Calculated properties

Compound & Symmetry & Method & Result \\
\hline
Cu2Au3 & I4/mmm & r2SCAN & mean atomic volume 15.2 Å³ per atom \\
tetragonal Ti-Pd-In compound TiPd$_5$In$_2$ & I4/mmm & r2SCAN & EFG V$_{zz}$ (Ti) -0.35 ×10²¹ V/m²; EFG asymmetry parameter η at the Ti site 0.00; Ti quadrupolar coupling magnitude 2.08 MHz; highest nuclear quadrupole resonance frequency of titanium 0.446 MHz; EFG V$_{zz}$ (In) -7.13 ×10²¹ V/m²; EFG asymmetry parameter η at the In site 0.00 \\
monoclinic Y$_2$MoMnSi$_2$C & Cm & r2SCAN & nearest-neighbour bond length d(Mn–C) 1.90 Å; nearest-neighbour bond length d(Mo–C) 1.97 Å; nearest-neighbour bond length d(Mn–Si) 2.45 Å; nearest-neighbour bond length d(Mo–Si) 2.49 Å; nearest-neighbour bond length d(Y–C) 2.59 Å \\
BaPd4SnP2 & P4/mmm & r2SCAN & interband ε$_2$ at 0.5 eV 20; interband ε$_2$ at 0.75 eV 25; interband ε$_2$ at 1 eV 23; interband ε$_2$ at 1.25 eV 22; interband ε$_2$ at 1.5 eV 27; interband ε$_2$ at 2 eV 12 \\
tetragonal potassium tetrahydrogallate & P4$_2$/nmc & r²SCAN shifted to the HSE06 gap & long-wavelength refractive index 1.63; ion-clamped dielectric constant 2.64; index of refraction at 589 nm 1.66; long-wavelength Δn 0.005; birefringence at 589 nm 0.006; constringence 31 \\
monoclinic C$_7$H$_{10}$N$_2$O$_6$ & P2$_1$ & r²SCAN+rVV10 shifted to the HSE06 gap & absorption threshold for vertical transitions at α = 1 μm⁻¹ 6.12 eV; calculated onset energy in excess of the band gap E$_g$ 0.08 eV; absorption threshold for vertical transitions at α = 10 μm⁻¹ 6.19 eV; direct contribution to the absorption coefficient at 589 nm 0.00 per μm; η$_{max}$ of an ideal 0.5 μm thick solar cell (direct transitions only) 0.0 % \\
monoclinic Ag$_2$Hg$_2$I$_3$ (silver mercury iodide) & C2/m & r²SCAN+rVV10 & interband ε$_2$ at 0.5 eV 0.06; interband ε$_2$ at 0.75 eV 0.30; interband ε$_2$ at 1 eV 2.2; interband ε$_2$ at 1.25 eV 2.7; interband ε$_2$ at 1.5 eV 1.6; interband ε$_2$ at 2 eV 2.4 \\
rhombohedral KLuSe$_2$ (potassium lutetium selenide) & R-3m & r²SCAN+rVV10 & electron eff. mass (ab plane) 0.43 m_0; effective electron mass in the c direction 0.71 m_0 \\
monoclinic Be₂CsF₈Hg & C2/m, #12 & r2SCAN & total magnetic moment per atom 0.00 μB per atom \\
cubic K$_4$MgPu$_3$O$_{12}$ (potassium magnesium plutonium oxide) & Im-3m & r2SCAN & plutonium site moment 2.00 μ_B \\
witherite (BaCO3) & Pnma & r2SCAN & Pugh's ratio B/G 2.32; P-wave velocity V$_P$ 4.46 km s⁻¹; transverse sound velocity 2.33 km s⁻¹; v$_m$ 2.61 km s⁻¹; characteristic Debye temperature Θ 313 K; glass limit of κ$_{lat}$ 0.83 W m⁻¹ K⁻¹ \\
monoclinic CsKLiH$_3$ (cesium potassium lithium hydride) & P2$_1$/m & r2SCAN & 5p-projected electron count per Cs site in the occupied bands 6.0; occupied Cs 5p band centre relative to the VBM -8.26 eV; 3p-projected electron count per K site in the occupied bands 6.0; occupied K 3p band centre relative to the VBM -12.95 eV; 1s-projected electron count per H site in the occupied bands 1.6; occupied H 1s band centre relative to the VBM -0.87 eV \\
monoclinic Ca-Au-In compound CaAu$_2$In$_2$ & P2$_1$/m & r2SCAN & worst-axis ρ$_{0λ}$ 33.4 ×10⁻¹⁶ Ω m² \\
triclinic C$_{15}$H$_{13}$NO$_3$ & P-1 & r²SCAN+rVV10 & mean Bader basin volume V$_{Bader}$ of C 9.6 Å³; mean Bader basin volume V$_{Bader}$ of H 6.1 Å³; mean Bader basin volume V$_{Bader}$ of O 15.6 Å³; mean Bader basin volume V$_{Bader}$ of N 12.8 Å³ \\
orthorhombic Ba-Zn compound BaZn$_3$ & Pmmn & r2SCAN & bulk modulus K 40 GPa \\
hcp holmium & - & r2SCAN & ε′(633 nm) 1.4; optical dielectric constant (imaginary part, 633 nm) 19 \\
triclinic SrZnSn(PO$_4$)$_2$ & P-1 & r2SCAN & distance to the convex hull 38 meV per atom; cohesion energy 5.18 eV/atom; calculated density 4.11 g/cm^3; formation energy per atom including spin-orbit coupling -2.404 eV/atom \\
BaPtPuO6 & P-31c & r2SCAN & nearest-neighbour bond length d(Pt–O) 2.02 Å; nearest-neighbour bond length d(Pu–O) 2.08 Å; nearest-neighbour bond length d(Ba–O) 2.67 Å \\
monoclinic Tl$_2$PuCl$_6$ (thallium plutonium chloride) & P2$_1$/c & r²SCAN+U & calculated minimum direct band gap 1.51 eV; calculated E$_{gap}$ with SO coupling 1.53 eV \\
monoclinic RbPuGeS$_3$ & P2$_1$/m & r²SCAN+rVV10 & E$_{form}$ -1.38 eV/atom \\
tetragonal V-Cr-Co compound VCr$_2$Co$_5$ & I4/mmm & r2SCAN & vanadium 3d density of states at the Fermi energy per eV per vanadium atom 0.30; chromium 3d density of states at the Fermi energy per eV per chromium atom 0.46; cobalt 3d density of states at the Fermi energy per eV per cobalt atom 0.63 \\
monoclinic Sr-Mg-In compound Sr$_3$Mg$_4$In$_2$ & C2/m & r2SCAN & wavelength of the dip in reflectivity 480 nm; R$_{min}$ at the reflectivity dip 46 % \\
Mg2TeS & P3m1 & r²SCAN+rVV10 & DOS effective mass m$_d$* of the conduction band 0.27 m_0; effective density of states in the conduction band at 300 K 3.5e+18 per cm³; energy difference between the first and second conduction bands 2.16 eV; hole eff. mass 1.0 m_0; hole density-of-states effective mass 2.9 m_0; effective valence band density of states (300 K) 1.2e+20 per cm³ \\
monoclinic Hf$_2$Zr$_3$TiN$_6$ (hafnium zirconium titanium nitride) & C2/m & r2SCAN & interband ε$_2$ at 0.5 eV 75; interband ε$_2$ at 0.75 eV 19; interband ε$_2$ at 1 eV 8.5; interband ε$_2$ at 1.25 eV 5.0; interband ε$_2$ at 1.5 eV 3.5; interband ε$_2$ at 2 eV 2.3 \\